r2SCAN+SOC gives BaPd₂Ag₄ intermetallic (space group I4/mmm, #139) (remark: doubtful: it includes the strain energy of another functional's geometry) a formation energy of -0.2 eV per atom.

r2SCAN gives the (110) surface of MnP-type WP (space group Pnma) (5.6 Å film) a work function of 4.6 eV.

HSE06 predicts that the (100) surface plane of Ag₂SnS₂Se (space group Cmc2₁, #36) (12.2 Å slab) has a calculated smallest direct gap of 1.854 eV.

LDA gives Co substituting for Ni in PdNiF6 (space group R-3) (1 in 4) (remark: doubtful: it includes the strain energy of another functional's geometry) a substitution energy of -0.4 eV.

PBEsol gives the (100) surface plane of ordered Hf₀.₅Ti₁.₅P (space group I4mm, #107) (3.6 Å slab) a density of states within about 0.2 eV of the Fermi level of 1.331 states/eV per atom.

WC gives zirconium sulfide (ZrS) (space group P4/nmm, #129) a density of states within about 0.4 eV of the Fermi level of 0.609 states/eV per atom.

PBEsol predicts that europium platinum silicide (EuPt₂Si₂) (space group Fmmm, #69) has a largest spin moment on one atom of 6.647 μB.

LDA gives a 2D slab of HfSnSSe₃ (space group Pm, #6) (3L) a work function of 6.2 eV.

r2SCAN+rVV10 predicts that a neutral Ba vacancy (V_Ba) in barium cadmium hydride (Ba₂CdH₆) (space group I4/mmm, #139) (45-atom cell, μi = μi(pure element)) has a formation energy of 6.4 eV.

PBEsol+SOC gives a film with its surfaces parallel to the (101̄0) planes of Ti₂Sn intermetallic (around 8 angstroms thick, outermost tin swapped out for gallium) a density of states within about 0.2 eV of the Fermi level of 1.266 states/eV per atom, a largest spin moment on one atom of 0.436 μB and a largest orbital moment on one atom, in size of 0.009 μB.

PBEsol predicts that a substitutional Na impurity at the Ca site (Na_Ca) in CaRhAl₅ intermetallic (space group P4/mmm, #123) (1/4 substitution) (remark: doubtful) has a density of states within about 0.4 eV of the Fermi level of 0.370 states/eV per atom.

HSE06 predicts that a film with its surfaces parallel to the (110) planes of barium vanadium sulfide (BaVS₃) (around 11 angstroms thick, outermost sulfur swapped out for tellurium) (remark: doubtful) has an ionization energy of 4.7 eV.

r2SCAN+rVV10 predicts that the (112̄0) surface plane of CrMo₂CN₂ (space group P6̄m2, #187) (7.0 Å slab) has a density of states within about 0.2 eV of the Fermi level of 0.454 states/eV per atom.

EAM (force field) gives W5Mo4 (space group I4/mmm) a volume of 16 Å³ per atom.

r2SCAN gives PtCu5 (space group P2/m) a formation energy of -0.1 eV per atom.

PBEsol gives calcium copper oxide (Ca₂Cu₃O₅) (space group Cmmm, #65) a bulk modulus of 125 GPa.